DFT results

- tetragonal V2MoWPd8 [I4/mmm, No. 139]: DFT (r2SCAN) mean density of states in a window of roughly ±0.4 eV centred on EF 0.836 states/eV per atom, energy relative to the composition-weighted average of VWPd4 and VMoPd4 in their P4/mmm forms -1.461 meV atom⁻¹
- trigonal Hf2PdNi3Al2 [P3m1, No. 156], neutral palladium self-interstitial (Pd_i), 32-site supercell: DFT (PBEsol) mean density of states in a window of roughly ±0.4 eV centred on EF 0.559 states/eV per atom
- rhombohedral LiFePb2O6 [R3, No. 146], neutral oxygen-site vacancy (VO) (next to 1 Fe and 1 Li), 40-site supercell: BEEF-vdW mean density of states in a window of roughly ±0.4 eV centred on EF 0.299 states/eV per atom, spin polarisation in the vicinity of the Fermi level -53.49 %, total spin magnetic moment of the cell 8.098 μ_B, maximum spin magnetic moment on a single atom 2.696 μ_B
- rhombohedral Ca3Rh8In [R3m, No. 160], substitutional platinum impurity at the rhodium site (PtRh) (site 2 of 4), 1 out of 32: optB88-vdW mean density of states in a window of roughly ±0.4 eV centred on EF 1.017 states/eV per atom
- orthorhombic ZrNbB2 [Amm2, No. 38]: v2-sregTM mean density of states in a window of roughly ±0.4 eV centred on EF 0.410 states/eV per atom
- monoclinic Cu4AgPd2In3Sn2 [Cm, No. 8]: DFT (PBEsol) mean density of states in a window of roughly ±0.4 eV centred on EF 0.372 states/eV per atom
- orthorhombic NbPt2 [Fmmm, No. 69]: hybrid DFT (HSE06) mean density of states in a window of roughly ±0.4 eV centred on EF 0.335 states/eV per atom
- orthorhombic V2TiMoS8 [Pmm2, No. 25]: HSE06+D3(BJ) mean density of states in a window of roughly ±0.4 eV centred on EF 0.154 states/eV per atom, spin polarisation in the vicinity of the Fermi level 18.66 %, maximum spin magnetic moment on a single atom 0.909 μ_B
- tetragonal LaYAl2 [P4/mmm, No. 123], substitutional cadmium impurity at the aluminum site (CdAl), 1 out of 16: EV93 mean density of states in a window of roughly ±0.4 eV centred on EF 0.529 states/eV per atom
- tetragonal Hf3Rh2Co [P4/mmm, No. 123]: DFT (r2SCAN) (remark: doubtful: a missing or small moment may come from starting with too little spin, or none) mean density of states in a window of roughly ±0.4 eV centred on EF 0.891 states/eV per atom
- orthorhombic PtPd5GeSi2 [Amm2, No. 38], substitutional zinc impurity at the palladium site (ZnPd) (site 3 of 3), 1 out of 20: DFT (PBEsol) mean density of states in a window of roughly ±0.4 eV centred on EF 0.173 states/eV per atom
- monoclinic Ni2CuAl3 [P2_1/m, No. 11], neutral copper-site vacancy (VCu), 24-site supercell: hybrid DFT (HSE06) mean density of states in a window of roughly ±0.4 eV centred on EF 0.230 states/eV per atom